Simulation summary

At the r2SCAN on r2SCAN+rVV10 geometries level, a surface Ru atom (bonded to H and 9 Ru; level with the adsorbate-free surface's top heavy atom; one of 2 alike) beside reacted B2H6 (split into B2H5 (on Ru) and H (on Ru)) on clean Ru(0001) surface (at a coverage of 0.99/nm²) (remark: other products may be lower) shows an initial-state Bader charge of Ru (no core hole) of 0.03 e and a Bader atomic charge q(Ru) in the core-hole final state, hole charge counted of -0.25 e.